Calculated properties

r²SCAN+SOC run on orthorhombic ZnSiO3 pyroxene finished: r2SCAN gap with the coupling = 4.20 eV
r²SCAN+SOC run on tetragonal Bi2ZnTiO6 [P4mm] finished: r2SCAN gap with the coupling = 1.64 eV
r²SCAN+SOC run on monoclinic Mg3HfZr2N6 [C2/m] finished: r2SCAN gap with the coupling = 1.46 eV
r²SCAN+SOC run on hexagonal La3ZnAlSe7 [P6_3] finished: r2SCAN gap with the coupling = 2.13 eV
r²SCAN+SOC run on monoclinic CdInICl2 [P2_1/m] finished: r2SCAN gap with the coupling = 2.36 eV
r²SCAN+SOC run on tetragonal CdZn4O5 [I-4m2] finished: r2SCAN gap with the coupling = 0.70 eV
r²SCAN+SOC run on triclinic GeTeCl [P-1] finished: r2SCAN gap with the coupling = 0.22 eV
r²SCAN+SOC run on trigonal Sc3SeBr4Cl3 [P3m1] finished: r2SCAN gap with the coupling = 2.73 eV
r²SCAN+SOC run on monoclinic C15H9ClO [P2_1] finished: r2SCAN gap with the coupling = 1.78 eV
r²SCAN+SOC run on monoclinic Tl2SeO3 [C2/m] finished: r2SCAN gap with the coupling = 2.51 eV
r²SCAN+SOC run on rhombohedral Na3(CO3)F [R-3c] finished: r2SCAN gap with the coupling = 5.14 eV
r²SCAN+SOC run on orthorhombic Cs2NiTe2 [Immm] finished: r2SCAN gap with the coupling = 0.75 eV
r²SCAN+SOC run on triclinic Ta2Se3S6 [P-1] finished: r2SCAN gap with the coupling = 0.76 eV
r²SCAN+SOC run on trigonal RbKThCl6 [P-31c] finished: r2SCAN gap with the coupling = 5.22 eV
r²SCAN+SOC run on TlAgICl [P3m1] finished: r2SCAN gap with the coupling = 2.32 eV
r²SCAN+SOC run on monoclinic Ba3Si2As4 [C2/c] finished: r2SCAN gap with the coupling = 1.01 eV